DFT results

compound	system	functional	remark	log10 of the reaction rate per free site in s⁻¹ from the gas phase at 1 Torr and 25 °C	log10 of the reaction rate per free site in s⁻¹ from the gas phase at 1 Torr and 250 °C	log10 of the reaction rate per free site in s⁻¹ from the gas phase at 1 Torr and 600 °C	log10(k/s⁻¹) for barrier crossing from the adsorbed state at 25 °C	log10(k/s⁻¹) for barrier crossing from the adsorbed state at 250 °C	log10(k/s⁻¹) for barrier crossing from the adsorbed state at 600 °C
Si(111) with a single hydrogen atom chemisorbed on each first-layer silicon atom	etch step (*Si)Ge(OH)3 + HF(g) → *SiH + GeF(OH)3(g) (HF breaking the last Ge-Si back bond), 1.15 nm² cell	transition-state theory on HSE06-D3(BJ)//r2SCAN+rVV10 with a CCSD(T) cluster correction	r2SCAN+rVV10 missed its lab check on barriers	-28.1	-15.3	-8.4	-25.3	-9.3	-0.7